| Crystal | Functional | Remark | log10 of the first-order rate coefficient at the high-pressure limit, in s⁻¹, at 200 °C | log10 of the first-order rate coefficient at the high-pressure limit, in s⁻¹, at 300 °C | log10 of the first-order rate coefficient at the high-pressure limit, in s⁻¹, at 400 °C |
|---|---|---|---|---|---|
| gas-phase reaction SeH(OEt) → SeH(OH) + C2H4 | transition-state theory on ωB97M(2)//PBE0-D3(BJ) | not checked against measurements | -14.2 | -9.3 | -5.9 |
| the gas-phase reaction PH2(NMe2) → PH + HNMe2 | transition-state theory on PBE0-D3(BJ) | not checked against measurements; the saddle lies below the separated products; the products need a change of spin | -9.9 | -5.9 | -3.0 |
| gas-phase reaction SiMe(NMe2)3 → SiHMe(NMe2)2 + MeN=CH2 | transition-state theory on ωB97M-V//PBE0-D3(BJ) | not checked against measurements | -24.2 | -17.7 | -13.1 |
| gas-phase reaction Zr(OiPr)4 → Zr(OH)(OiPr)3 + propene | transition-state theory on ωB97M-V//PBE0-D3(BJ) | not checked against measurements | -16.5 | -11.2 | -7.5 |
| gas-phase reaction Ti(NHEt)(NMe2)3 → TiH(NMe2)3 + HN=CHMe | transition-state theory on CCSD(T)//PBE0-D3(BJ) | not checked against measurements; the saddle lies below the separated products | -7.2 | -3.7 | -1.2 |
| the gas-phase reaction GaH2(NEt2) → GaH3 + EtN=CHMe | transition-state theory on r2SCAN-D4//PBE0-D3(BJ) | not checked against measurements; the saddle lies below the separated products | -0.8 | 1.7 | 3.4 |
| gas-phase reaction Si(NMe2)3(OtBu) → Si(NMe2)3(OH) + Me2C=CH2 | transition-state theory on CCSD(T)//PBE0-D3(BJ) | not checked against measurements | -13.4 | -8.6 | -5.2 |
| gas-phase reaction GeH3(OSiMe3) → GeH2 + SiMe3(OH) | transition-state theory on ωB97M(2)//PBE0-D3(BJ) | not checked against measurements | -14.6 | -9.7 | -6.3 |
| gas-phase reaction SiH(NMe2)3 → SiH2(NMe2)2 + MeN=CH2 | transition-state theory on CCSD(T)//PBE0-D3(BJ) | not checked against measurements | -21.7 | -15.6 | -11.3 |
| gas-phase reaction SbH2(NEt2) → SbH3 + EtN=CHMe | transition-state theory on r2SCAN-D4//PBE0-D3(BJ) | not checked against measurements | -13.3 | -8.7 | -5.3 |
| the gas-phase reaction BMe2(NHEt) → BHMe2 + HN=CHMe | transition-state theory on ωB97M(2)//PBE0-D3(BJ) | not checked against measurements | -13.3 | -8.7 | -5.5 |
| gas-phase reaction Bi(vinyl)3 → BiH(vinyl)2 + C2H2 | transition-state theory on PBE0-D3(BJ) | not checked against measurements; a lower saddle may have been missed | -15.2 | -10.0 | -6.3 |